Simulation summary

At the HSE level, RbCrMo2O8 (space group P-3) shows a calculated min. direct gap of 4.47 eV. At the HSE level, K2Ni(CO3)2 (space group R-3m) shows a calculated min. direct gap of 4.83 eV. According to HSE, Hf₃O₃N₂ (space group Cmcm) has a calculated min. direct gap of 4.74 eV, a calculated band gap in the presence of spin-orbit coupling of 4.57 eV and a calculated Eg^dir (with SOC) of 4.73 eV. According to HSE, TlCoCl3 (space group Pbca) has a calculated min. direct gap of 4.18 eV and a calculated band gap in the presence of spin-orbit coupling of 4.15 eV. At the r2SCAN+rVV10 level, C₁₂H₅Cl₂N₅O₇ (space group P1̄) shows a calculated min. direct gap of 2.32 eV. At the r²SCAN level, sodium thallium platinum oxide (NaTlPtO₄) (space group Imma) shows a calculated min. direct gap of 1.39 eV and a calculated band gap in the presence of spin-orbit coupling of 1.39 eV. At the HSE level, NaTlFeCl5 (space group C2/c) shows a calculated min. direct gap of 2.69 eV and a calculated band gap in the presence of spin-orbit coupling of 2.68 eV. According to HSE, BaCo₃P₄O₁₄ (space group P2₁/c) has a calculated min. direct gap of 4.86 eV. According to HSE, C15H12N6OPbS2 (space group P-1) has a calculated min. direct gap of 3.24 eV, a calculated band gap in the presence of spin-orbit coupling of 3.19 eV and a calculated Eg^dir (with SOC) of 3.22 eV. According to HSE, indium aluminum molybdenum oxide (InAlMoO₆) (space group P4₂nm) has a calculated min. direct gap of 2.53 eV and a calculated band gap in the presence of spin-orbit coupling of 2.53 eV. At the HSE level, C9H12N2O5 (space group P21) shows a calculated min. direct gap of 5.36 eV and a calculated band gap in the presence of spin-orbit coupling of 5.34 eV. According to GW (G₀W₀@HSE06), silver cadmium tin telluride (Ag₂CdSnTe₄) (space group I4̄2m) has a calculated min. direct gap of 0.79 eV, a QP renormalization factor Z_VBM of 0.75 and a Z_CBM of 0.77.